Relaxed structures from a DFT study of the aqueous cleavage of the In-P bond of In(OH)2(H2O)-PH2 (a cluster model of InP) by acid hydrolysis with H3O⁺; 6 further explicit waters, hydrolysis

They can include metastable forms and fragments. Learned potentials proposed many of the starting structures.

The reactants' complex (21 H, 1 In, 10 O and 1 P atoms, charge +1, singlet), relaxed in B3LYP-D4 in a continuum of water:
33
pbc="F F F"
O -1.218 -0.672 -2.195
In -0.362 -1.612 -0.237
O 1.337 -0.427 -0.536
O -1.856 -0.321 0.793
P -0.908 -4.022 -0.63
O -0.354 2.932 -1.371
O 0.937 0.856 -2.864
O -2.597 1.442 -1.083
O -0.289 0.682 2.733
O 3.121 -1.874 1.269
O 1.05 1.88 0.715
O 0.452 -1.874 1.986
H -0.479 -0.147 -2.605
H 2.09 -0.856 -0.088
H -2.206 0.393 0.195
H -1.438 0.132 1.571
H -2.091 -3.718 -1.358
H -1.582 -4.142 0.616
H -1.884 0.013 -1.957
H 0.173 2.693 -0.565
H -0.32 3.898 -1.44
H 1.285 0.409 -2.05
H 0.554 1.69 -2.52
H -3.444 1.906 -1.158
H -1.88 2.118 -1.196
H -0.498 1.199 3.524
H 0.251 1.26 2.135
H 3.527 -2.727 1.046
H 3.774 -1.425 1.829
H 1.927 2.262 0.869
H 1.209 1.001 0.244
H 0.285 -1.023 2.452
H 1.432 -1.925 1.877

The products' complex (21 H, 1 In, 10 O and 1 P atoms, charge +1, singlet), relaxed in B3LYP-D4 in a continuum of water:
33
pbc="F F F"
O -1.636 2.274 -0.973
In 0.029 1.18 -0.472
O -0.072 2.027 1.625
O -0.47 -0.722 0.498
P 2.048 -3.154 -0.19
O 2.081 1.477 -0.534
O -2.052 0.294 2.389
O 2.54 1.592 2.138
O 2.721 -0.5 -2.294
O 0.072 -0.004 -2.4
O -1.409 -2.185 -1.574
O -3.657 1.514 0.617
H -1.85 2.139 -1.91
H 0.826 1.91 2.035
H -0.895 -1.353 -0.137
H -1.104 -0.56 1.248
H 1.893 -2.857 1.188
H 0.765 -3.737 -0.348
H 2.28 2.338 -0.934
H 2.729 -4.383 0.013
H 2.666 0.234 -1.627
H -2.476 -0.061 3.184
H -0.716 1.502 2.157
H 2.556 1.57 1.145
H 3.076 2.36 2.39
H 2.722 -1.314 -1.753
H -2.763 0.726 1.839
H 1.017 -0.297 -2.524
H -0.461 -0.828 -2.293
H -2.359 -2.243 -1.764
H -1.066 -3.088 -1.673
H -4.095 2.318 0.933
H -2.937 1.832 -0.002

An intermediate (21 H, 1 In, 10 O and 1 P atoms, charge +1, singlet), relaxed in B3LYP-D4 in a continuum of water:
33
pbc="F F F"
O -1.627 1.24 -1.405
In 0.136 0.417 -0.629
O -0.03 1.666 1.277
O -1.221 -1.108 0.368
P 1.807 2.27 -1.718
O 1.81 -0.591 0.22
O -2.332 0.552 2.207
O 0.345 -3.521 -1.765
O 0.753 -2.902 0.853
O 0.317 -0.951 -2.446
O 2.344 0.921 2.336
O -3.692 1.656 0.189
H -1.435 2.021 -1.944
H 0.774 1.489 1.833
H -1.667 -0.685 1.143
H -0.677 -1.855 0.717
H 2.47 3.11 -0.802
H 2.895 1.771 -2.46
H 2.522 -0.676 -0.432
H 1.275 3.215 -2.616
H 1.304 -2.075 0.694
H -2.784 0.455 3.058
H -0.81 1.348 1.795
H 1.084 -4.011 -2.155
H 0.544 -3.469 -0.798
H 1.104 -3.343 1.64
H -2.966 1 1.581
H 0.332 -1.931 -2.223
H -0.43 -0.826 -3.054
H 2.274 0.273 1.576
H 2.325 0.381 3.14
H -3.829 2.612 0.263
H -2.913 1.546 -0.441

The products' complex (21 H, 1 In, 10 O and 1 P atoms, charge +1, singlet), relaxed in B3LYP-D4 in a continuum of water:
33
pbc="F F F"
O -1.416 2.212 -1.061
In -0.445 0.248 -0.425
O 0.221 1.286 1.472
O -2.226 -0.277 0.528
P -0.36 -1.972 3.329
O 1.338 0.826 -1.388
O -1.115 -0.784 -2.348
O 3.049 -0.748 -0.164
O 2.577 0.373 2.273
O 0.834 0.14 -3.908
O 0.544 -1.715 0.135
O -3.899 1.568 -0.343
H -2.403 2.122 -0.925
H 1.114 0.964 1.805
H -2.423 -1.213 0.374
H -3.407 0.766 0.007
H -0.602 -0.673 3.841
H -1.611 -2.517 3.711
H 1.497 1.773 -1.256
H 0.356 -2.446 4.457
H 3.207 1.075 2.495
H -0.486 -0.529 -3.082
H -0.405 1.12 2.197
H 2.548 -0.085 -0.73
H 3.821 -1.042 -0.67
H 2.921 -0.036 1.442
H -2.001 -0.507 -2.634
H 1.172 0.453 -3.021
H 1.479 -0.512 -4.22
H 1.527 -1.599 0.081
H 0.345 -1.927 1.076
H -4.473 1.235 -1.049
H -1.281 2.421 -1.999

The reactants' complex (21 H, 1 In, 10 O and 1 P atoms, charge +1, singlet), relaxed in B3LYP-D4 in a continuum of water:
33
pbc="F F F"
O -0.992 -0.789 -2.364
In -0.317 -1.494 -0.166
O 1.131 0.009 -0.489
O -1.877 0.04 0.582
P -1.78 -3.535 -0.054
O 1.639 -2.923 -0.55
O -0.472 3.678 -1.112
O -2.098 1.595 -1.634
O -0.446 1.107 2.647
O 3.048 -1.117 0.963
O 1.014 2.317 0.73
O 0.473 -1.395 2.045
H -1.419 0.098 -2.247
H 2.504 -0.531 0.365
H -2.039 0.7 -0.14
H -1.521 0.538 1.356
H -1.262 -4.082 -1.26
H -2.875 -2.897 -0.698
H -1.69 -1.371 -2.707
H 2.359 -2.513 -0.019
H 1.521 -3.817 -0.191
H 0.104 3.936 -1.848
H 0.131 3.262 -0.444
H -2.954 1.916 -1.955
H -1.52 2.397 -1.518
H 0.132 1.697 2.099
H -0.666 1.59 3.457
H 1.282 0.132 -1.438
H 3.931 -0.724 1.028
H 1.919 2.615 0.906
H 1.098 1.433 0.246
H 0.192 -0.529 2.43
H 1.45 -1.34 1.98
